Calculated properties

Al<sub>4</sub>Si (No. 87) | r²SCAN | D(E) averaged from about 0.2 eV below to about 0.2 eV above E<sub>F</sub>: 0.372 states/eV per atom
SnPtS<sub>3</sub>Te (No. 6) | HSE06+D3(BJ) | highest zone-center phonon frequency of the computed cell: 348.0 cm⁻¹
Ta2WMo3 (Amm2) | GGA-PBEsol | incompressibility: 263 GPa
FrRbAg<sub>2</sub>Te<sub>2</sub> (No. 164), sheared by +2.25% between the [11-20] and [1-100] axes | rev-vdW-DF2 | elastic strain energy: 0.979 meV/atom | shear stress: 0.387 GPa
NbZrCN (No. 160) | HSE | V/N: 12 Å3/atom
ordered In<sub>0.5</sub>Ga<sub>0.5</sub>Se (No. 140), same cell size and shape as InGaTe<sub>2</sub> | vdW-DF-cx | calculated band-gap energy: 0.2 eV
WGeSi (No. 189) | PET-OMat-S (machine-learned potential) (remark: without LO-TO splitting) | highest-frequency Γ mode without LO–TO splitting: 401 cm⁻¹
Ti3Zn2Ga (P4/mmm), -1.5% biaxial strain in the (001) plane | r²SCAN | D(E) averaged from about 0.2 eV below to about 0.2 eV above E<sub>F</sub>: 0.898 states/eV per atom | elastic strain energy: 2.768 meV/atom | mean biaxial stress (tension positive): -2.091 GPa
ordered Ba<sub>0.5</sub>Sr<sub>0.5</sub>BrI (No. 74) | TASK | direction-averaged hole mass m<sub>h</sub> (harmonic mean): 1.174 m₀
ordered SrScIn<sub>0.25</sub>Ga<sub>0.75</sub> (No. 107) | HSE | formation energy per atom: -0.4 eV/atom
K<sub>2</sub>ThSnS<sub>4</sub> (No. 10) | GGA-PBEsol | direction-averaged optical dielectric constant: 6.090 | long-wavelength refractive index n<sub>∞</sub> averaged over polarisation directions: 2.468
NiGaSn (F-43m) | WC | V/N: 17 Å3/atom
BaSr<sub>2</sub>Sb<sub>2</sub> (No. 164) | GGA-PBEsol (remark: doubtful: two programs disagree under PBEsol) | calculated band-gap energy: 0.9 eV
Ba2TlTaO6 (Fm-3m) | r²SCAN | formation energy per atom: -2.7 eV/atom
HfRePtSe<sub>6</sub> (No. 156) | r2SCAN+rVV10+SOC | net spin moment: 0.3 μ_B/atom
KGa<sub>2</sub>F<sub>7</sub> (No. 65), same cell size and shape as KSc<sub>2</sub>F<sub>7</sub> | GGA-PBEsol | static dielectric constant ε<sub>0</sub>: 28
KBeSb (No. 187) | QSGW | calculated smallest valence-to-conduction band gap at the same k-point: 2.273 eV
Sr<sub>4</sub>Ag (No. 221) | PET-OMat-S (machine-learned potential) | incompressibility: 16 GPa
Ge3Ga3Sb3Se2S (P31m) | r2SCAN+D3(BJ) | direction-averaged hole mass m<sub>h</sub> (harmonic mean): 0.297 m₀ | highest zone-center phonon frequency of the computed cell: 299.7 cm⁻¹ | energy of mixing ΔE<sub>mix</sub> (reference states: GeGaSbSe and GeGaSbS, both in space group P3m1): -1.522 meV/atom
Ga4N2AsSb (P3m1) | HSE (remark: without LO-TO splitting) | highest-frequency Γ mode without LO–TO splitting: 698 cm⁻¹
In6N3S2O (C2/m) | DFT-LDA | D(E) averaged from about 0.4 eV below to about 0.4 eV above E<sub>F</sub>: 0.251 states/eV per atom
Sc<sub>2</sub>S (No. 194), same cell size and shape as Sc<sub>2</sub>Se | GGA-PBEsol | room-temperature resistivity: 78 micro-ohm cm
ordered Ba<sub>0.25</sub>Sr<sub>0.75</sub>IBr (No. 6) | r²SCAN | direction-averaged optical dielectric constant: 3.844 | long-wavelength refractive index n<sub>∞</sub> averaged over polarisation directions: 1.961
MgSc3Cu2 (P4/mmm), on the lattice of MgSc3Ru2 | r²SCAN | average nearest-neighbor distance: 2.837 Å | ⟨d⟩ from the Cu site to its 8 NNs: 2.787 Å
IrInO<sub>4</sub> (No. 109) | SevenNet-l3i5 (machine-learned potential) (remark: without LO-TO splitting) | highest-frequency Γ mode without LO–TO splitting: 704 cm⁻¹
AgIn<sub>2</sub>AsS<sub>2</sub> (No. 119) | MACE-MPA-0 (machine-learned potential) | V/N: 27 Å3/atom
Na<sub>2</sub>In<sub>3</sub>Cl<sub>5</sub> (No. 12) | BLYP | V/N: 31 Å3/atom
ordered Sb<sub>2</sub>Te<sub>0.5</sub>Se<sub>2.5</sub> (No. 8) | PET-MAD-S 1.6+D3(BJ) (machine-learned potential) | V/N: 28 Å3/atom
MgLiVO<sub>4</sub> (No. 63) | HSE (remark: without LO-TO splitting) | highest-frequency Γ mode without LO–TO splitting: 945 cm⁻¹
ScMnPb (P63/mmc) | HISS | net spin moment: 1.6 μ_B/atom
BaLaZn<sub>4</sub> (No. 191) | MACE-MPA-0 (machine-learned potential) | incompressibility: 38 GPa
RbRaF<sub>6</sub> (No. 200) | PET-MAD-S 1.6 (machine-learned potential) | V/N: 16 Å3/atom